DFT results

According to PBE0-D3(BJ)//ωB97X-D3(BJ), the capture of a free electron by vapor-phase CuF(NH2) with dissociation to CuF⁻ + NH2 (remark: not checked against measurements; the double hybrid and the other functionals disagree) has a thermodynamic threshold (T = 0 K) of 1.40 eV.
At the r2SCAN-D4//ωB97X-D3(BJ) level, the gas-phase ion-pair formation e⁻ + SiH(NEt2) → Si(NEt2)⁺ + H⁻ + e⁻ (remark: not checked against measurements) shows a thermodynamic threshold (T = 0 K) of 8.58 eV.
According to r2SCAN-D4//ωB97X-D3(BJ), the gas-phase reaction e + W(NH2)3 → NH2⁺ + W(NH2)2 + 2e (remark: not checked against measurements; a ground state's spin is unsure) has a thermodynamic threshold (T = 0 K) of 15.11 eV.
According to ωB97M-V//ωB97X-D3(BJ), the gas-phase dissociative electron attachment e⁻ + Fe(CO)3(NMe3) → Fe(CO)2(NMe3)⁻ + CO (remark: not checked against measurements; the double hybrid and the other functionals disagree; a ground state's spin is unsure; spin-contaminated) has a thermodynamic threshold (T = 0 K) of 1.45 eV.
According to B2GP-PLYP-D3(BJ)//ωB97X-D3(BJ), the gas-phase dissociative electron attachment e⁻ + GaMe2(StBu) → GaMe(StBu) + CH3⁻ (remark: not checked against measurements) has a thermodynamic threshold (T = 0 K) of 3.13 eV.
At the ωB97M-V//ωB97X-D3(BJ) level, the gas-phase DI process e⁻ + GeO(OH) → 2e⁻ + GeO⁺ + OH (remark: not checked against measurements) shows a thermodynamic threshold (T = 0 K) of 12.31 eV.
According to B2GP-PLYP-D3(BJ)//ωB97X-D3(BJ), the gas-phase electron-impact dissociative ionization AlBr3(C2H4) + e⁻ → Br⁺ + AlBr2(C2H4) + 2e⁻ (remark: not checked against measurements) has a thermodynamic threshold (T = 0 K) of 15.36 eV.
According to r2SCAN-D4//ωB97X-D3(BJ), the gas-phase dissociative electron attachment e⁻ + PbI4 → PbI3⁻ + I (remark: not checked against measurements) has a thermodynamic threshold (T = 0 K) of -2.70 eV.